DFT results

compound & symmetry & method & result \\
\hline
NiCo2S4 & Fd-3m & r2SCAN meta-GGA & logarithmic mean energy of the phonons that couple in r2SCAN 25.3 meV; product of λ and the phonons' mean square energy in r2SCAN 324 meV² \\
NbAl12 & Im-3 & r2SCAN meta-GGA & logarithmic mean energy of the phonons that couple in r2SCAN 21.0 meV; London penetration depth without defects in r2SCAN 73 nm; coherence length without defects in r2SCAN 36 nm; spread of the superconducting gap over the Fermi surface in r2SCAN 26 %; product of λ and the phonons' mean square energy in r2SCAN 515 meV² \\
MoB & I41/amd & r2SCAN meta-GGA & logarithmic mean energy of the phonons that couple in r2SCAN 32.0 meV; London penetration depth without defects in r2SCAN 42 nm; coherence length without defects in r2SCAN 951 nm; product of λ and the phonons' mean square energy in r2SCAN 666 meV² \\
Bi & No. 164 & r2SCAN meta-GGA & logarithmic mean energy of the phonons that couple in r2SCAN 4.7 meV; product of λ and the phonons' mean square energy in r2SCAN 8 meV² \\